The V_Al–Ar complex in cubic nickel monoaluminide (space group Pm-3m) (Ar neighbors: 8 Ni + 6 Al, incl. vacancy formation energy, μ(Ar) from Ar(g), μ(Al) from elemental Al) was studied in r²SCAN+rVV10 on rescaled r²SCAN geometries (remark: not checked against measurements), where its solution energy E_sol excluding zero-point energy equals 8.45 eV and its dissolution energy with r2SCAN zero-point correction equals 8.48 eV.